When Nb4V3WAl4 [#10] is calculated with SCAN (remark: doubtful: it includes the strain energy of another functional's geometry), the energy of mixing from NbVAl and NbWAl in the Imma structure is -8.209 meV/atom.